Computed values

PET-MAD-S 1.6 (machine-learned potential) run on Cd2HgS2Te in Imm2 finished: Voigt–Reuss–Hill shear modulus = 14.18 GPa, E_Hill = 38.89 GPa, Poisson's ratio (Hill) = 0.371, longitudinal sound speed in the polycrystalline material = 3.398 km s⁻¹, shear sound speed (polycrystalline) = 1.539 km s⁻¹, elastic Debye temperature θ_D = 169.1 K
PET-OMat-S (machine-learned potential) run on LuMnRuSi2 in I-4m2, no. 119 finished: Voigt–Reuss–Hill shear modulus = 72.93 GPa, E_Hill = 187.4 GPa, Poisson's ratio (Hill) = 0.284, longitudinal sound speed in the polycrystalline material = 5.469 km s⁻¹, shear sound speed (polycrystalline) = 3.002 km s⁻¹, elastic Debye temperature θ_D = 396.3 K
EAM (force field) run on Pt5PdCo5Ni in Cm, no. 8 finished: Voigt–Reuss–Hill shear modulus = 64.47 GPa, E_Hill = 176.8 GPa, max. Γ phonon freq. (computed cell) = 250.7 cm-1, Poisson's ratio (Hill) = 0.371, longitudinal sound speed in the polycrystalline material = 4.511 km s⁻¹, shear sound speed (polycrystalline) = 2.043 km s⁻¹
MEAM (force field) run on CoCu4 in R-3m finished: Voigt–Reuss–Hill shear modulus = 56.50 GPa, E_Hill = 151.7 GPa, elastic stiffness c11 = 257.0 GPa, elastic stiffness c12 = 120.6 GPa, elastic stiffness c13 = 107.1 GPa, elastic stiffness c33 = 261.8 GPa
PET-OMAD-S (machine-learned potential) run on Sn3Si2C in Cm finished: Voigt–Reuss–Hill shear modulus = 26.11 GPa, E_Hill = 69.03 GPa, max. Γ phonon freq. (computed cell) = 798.7 cm-1, Poisson's ratio (Hill) = 0.322, longitudinal sound speed in the polycrystalline material = 4.231 km s⁻¹, shear sound speed (polycrystalline) = 2.167 km s⁻¹
PET-MAD-S 1.6 (machine-learned potential) run on SrSn2Ge2 in P-3m1, no. 164 finished: Voigt–Reuss–Hill shear modulus = 11.70 GPa, E_Hill = 32.09 GPa, elastic stiffness c11 = 59.43 GPa, elastic stiffness c12 = 54.47 GPa, elastic stiffness c13 = 19.61 GPa, elastic stiffness c33 = 69.84 GPa
MACE-MPA-0 (machine-learned potential) run on MnFe2PdNi2 in P4mm, no. 99 finished: Voigt–Reuss–Hill shear modulus = 60.45 GPa, E_Hill = 158.2 GPa, elastic stiffness c11 = 215.7 GPa, elastic stiffness c12 = 47.05 GPa, elastic stiffness c13 = 141.5 GPa, elastic stiffness c33 = 220.4 GPa
SevenNet-0+D3(BJ) (machine-learned potential) run on ZnBi2F12 in P-1, no. 2 finished: Voigt–Reuss–Hill shear modulus = 13.87 GPa, E_Hill = 33.48 GPa, Poisson's ratio (Hill) = 0.207
SevenNet-0 (machine-learned potential) run on YHfN2 in R-3m finished: Voigt–Reuss–Hill shear modulus = 95.67 GPa, E_Hill = 242.3 GPa, elastic stiffness c11 = 309.7 GPa, elastic stiffness c12 = 118.8 GPa, elastic stiffness c13 = 107.0 GPa, elastic stiffness c33 = 273.3 GPa
SevenNet-0 (machine-learned potential) run on Cu2BiO4 in I4_1/a, no. 88 finished: Voigt–Reuss–Hill shear modulus = 39.11 GPa, E_Hill = 106.8 GPa, elastic stiffness c11 = 167.7 GPa, elastic stiffness c12 = 97.06 GPa, elastic stiffness c13 = 103.1 GPa, elastic stiffness c33 = 282.5 GPa
PET-OMAD-S (machine-learned potential) run on LaCu2P2 in P-3m1, no. 164 finished: Voigt–Reuss–Hill shear modulus = 33.84 GPa, E_Hill = 91.15 GPa, elastic stiffness c11 = 161.1 GPa, elastic stiffness c12 = 74.76 GPa, elastic stiffness c13 = 60.26 GPa, elastic stiffness c33 = 179.3 GPa
PET-OMAD-S (machine-learned potential) run on Ca2Ag in I4/mcm, no. 140 finished: Voigt–Reuss–Hill shear modulus = 16.09 GPa, E_Hill = 40.88 GPa, elastic stiffness c11 = 52.46 GPa, elastic stiffness c12 = 21.29 GPa, elastic stiffness c13 = 19.11 GPa, elastic stiffness c33 = 44.19 GPa
EAM (force field) run on Fe3Co2Ni5 in P3m1, no. 156 finished: Voigt–Reuss–Hill shear modulus = 55.10 GPa, E_Hill = 147.3 GPa, elastic stiffness c11 = 246.6 GPa, elastic stiffness c12 = 150.0 GPa, elastic stiffness c13 = 75.20 GPa, elastic stiffness c33 = 267.4 GPa
PET-OMat-S (machine-learned potential) run on Zr6NbRh5 in Immm, no. 71 finished: Voigt–Reuss–Hill shear modulus = 33.50 GPa, E_Hill = 93.72 GPa, Poisson's ratio (Hill) = 0.399, longitudinal sound speed in the polycrystalline material = 4.754 km s⁻¹, shear sound speed (polycrystalline) = 1.951 km s⁻¹, elastic Debye temperature θ_D = 250.1 K
PBEsol run on ordered In0.6Ga0.4As in C2, no. 5 finished: Voigt–Reuss–Hill shear modulus = 31.36 GPa, E_Hill = 80.13 GPa, Poisson's ratio (Hill) = 0.278, estimated Vickers hardness (empirical correlation) = 4.736 GPa, longitudinal sound speed in the polycrystalline material = 4.297 km s⁻¹, shear sound speed (polycrystalline) = 2.384 km s⁻¹
PET-OMat-S (machine-learned potential) run on Hf5ZrB3N2 in P1, no. 1 finished: Voigt–Reuss–Hill shear modulus = 112.0 GPa, E_Hill = 276.9 GPa, max. Γ phonon freq. (computed cell) = 648.8 cm-1, Zr6B3N2–Hf6B3N2 mixing energy (C2/m endmembers as reference) = 1.057 meV per atom, Poisson's ratio (Hill) = 0.237, longitudinal sound speed in the polycrystalline material = 5.435 km s⁻¹
MACE-MPA-0 (machine-learned potential) run on Mg3Y3IrPt2 in P-62m, no. 189 finished: Voigt–Reuss–Hill shear modulus = 32.39 GPa, E_Hill = 85.80 GPa, elastic stiffness c11 = 117.2 GPa, elastic stiffness c12 = 60.04 GPa, elastic stiffness c13 = 68.34 GPa, elastic stiffness c33 = 104.5 GPa
SevenNet-0 (machine-learned potential) run on VMoIr10 in Imm2 finished: Voigt–Reuss–Hill shear modulus = 72.28 GPa, E_Hill = 201.5 GPa, max. Γ phonon freq. (computed cell) = 212.8 cm-1, MoIr5–VIr5 mixing energy (P-62m endmembers as reference) = 2.290 meV per atom, Poisson's ratio (Hill) = 0.394, longitudinal sound speed in the polycrystalline material = 4.567 km s⁻¹
PET-MAD-S 1.6 (machine-learned potential) run on Cu2GeSSe2 in Imm2, no. 44 finished: Voigt–Reuss–Hill shear modulus = 27.18 GPa, E_Hill = 72.06 GPa, Poisson's ratio (Hill) = 0.326, longitudinal sound speed in the polycrystalline material = 4.467 km s⁻¹, shear sound speed (polycrystalline) = 2.272 km s⁻¹, elastic Debye temperature θ_D = 277.1 K
MACE-MPA-0 (machine-learned potential) run on TaRh6Pt5 in Cmmm finished: Voigt–Reuss–Hill shear modulus = 112.5 GPa, E_Hill = 296.1 GPa, Poisson's ratio (Hill) = 0.316, longitudinal sound speed in the polycrystalline material = 5.057 km s⁻¹, shear sound speed (polycrystalline) = 2.622 km s⁻¹, elastic Debye temperature θ_D = 354.3 K
MACE-MPA-0 (machine-learned potential) run on Pt4Ni3Pd3Cu2 in I4/mmm, no. 139 finished: Voigt–Reuss–Hill shear modulus = 65.26 GPa, E_Hill = 175.6 GPa, max. Γ phonon freq. (computed cell) = 223.4 cm-1, Pt2Pd3Cu–Pt2Ni3Cu mixing energy (P4/mmm endmembers as reference) = 13.82 meV per atom, Poisson's ratio (Hill) = 0.345, longitudinal sound speed in the polycrystalline material = 4.448 km s⁻¹
SevenNet-0 (machine-learned potential) run on Cu3Ag6Pd3Sn4 in Cm, no. 8 finished: Voigt–Reuss–Hill shear modulus = 16.73 GPa, E_Hill = 47.44 GPa, max. Γ phonon freq. (computed cell) = 172.9 cm-1, Cu3Ag3Sn2–Ag3Pd3Sn2 mixing energy (Pmm2 endmembers as reference) = -18.84 meV per atom, Poisson's ratio (Hill) = 0.418, longitudinal sound speed in the polycrystalline material = 3.486 km s⁻¹
rVV10 run on ZrSnSe4 in P2_1/m, no. 11 finished: Voigt–Reuss–Hill shear modulus = 17.44 GPa, E_Hill = 44.39 GPa, Poisson's ratio (Hill) = 0.273
PET-OMat-S (machine-learned potential) run on NbCo4Ag in F-43m, no. 216 finished: Voigt–Reuss–Hill shear modulus = 70.94 GPa, E_Hill = 186.8 GPa, elastic stiffness c11 = 249.1 GPa, elastic stiffness c12 = 129.8 GPa, elastic stiffness c44 = 79.62 GPa, Poisson's ratio (Hill) = 0.316
MACE-MPA-0 (machine-learned potential) run on Ti6VFe2Pt3N3 in C2/m, no. 12 finished: Voigt–Reuss–Hill shear modulus = 83.69 GPa, E_Hill = 220.6 GPa, max. Γ phonon freq. (computed cell) = 621.7 cm-1, Ti2VPtN–Ti2FePtN mixing energy (P4/mmm endmembers as reference) = 7.567 meV per atom, Poisson's ratio (Hill) = 0.318, longitudinal sound speed in the polycrystalline material = 5.792 km s⁻¹
PET-OMat-S (machine-learned potential) run on CsK2Br3 in I4/mmm, no. 139 finished: Voigt–Reuss–Hill shear modulus = 6.09 GPa, E_Hill = 15.58 GPa, elastic stiffness c11 = 19.52 GPa, elastic stiffness c12 = 11.36 GPa, elastic stiffness c13 = 4.54 GPa, elastic stiffness c33 = 26.22 GPa
PET-OMat-S (machine-learned potential) run on Sr2Ir2CuSi3 in Amm2, no. 38 finished: Voigt–Reuss–Hill shear modulus = 60.37 GPa, E_Hill = 150.6 GPa, Poisson's ratio (Hill) = 0.247, longitudinal sound speed in the polycrystalline material = 4.851 km s⁻¹, shear sound speed (polycrystalline) = 2.812 km s⁻¹, elastic Debye temperature θ_D = 346.8 K
PET-OMat-S+D3(BJ) (machine-learned potential) run on Sc3In2Al3N8 in P3m1, no. 156 finished: Voigt–Reuss–Hill shear modulus = 60.49 GPa, E_Hill = 160.6 GPa, elastic stiffness c11 = 246.4 GPa, elastic stiffness c12 = 111.9 GPa, elastic stiffness c13 = 112.1 GPa, elastic stiffness c33 = 232.8 GPa
EAM (force field) run on TiTa4W5 in P4/mmm finished: Voigt–Reuss–Hill shear modulus = 101.8 GPa, E_Hill = 266.6 GPa, elastic stiffness c11 = 340.1 GPa, elastic stiffness c12 = 181.6 GPa, elastic stiffness c13 = 179.9 GPa, elastic stiffness c33 = 335.7 GPa
r2SCAN run on chalcopyrite ZnGeSb2 finished: Voigt–Reuss–Hill shear modulus = 32.02 GPa, E_Hill = 79.92 GPa, elastic stiffness c11 = 82.46 GPa, elastic stiffness c12 = 38.06 GPa, elastic stiffness c13 = 38.04 GPa, elastic stiffness c33 = 82.60 GPa
PBEsol run on ordered NbAs0.5P0.5 in C2, no. 5 finished: Voigt–Reuss–Hill shear modulus = 109.1 GPa, E_Hill = 274.6 GPa, Poisson's ratio (Hill) = 0.259
r2SCAN run on MgCdHgZnS4 in I-4, no. 82 finished: Voigt–Reuss–Hill shear modulus = 21.10 GPa, E_Hill = 57.03 GPa, max. Γ phonon freq. (computed cell) = 351.9 cm-1, Poisson's ratio (Hill) = 0.352, longitudinal sound speed in the polycrystalline material = 4.409 km s⁻¹, shear sound speed (polycrystalline) = 2.109 km s⁻¹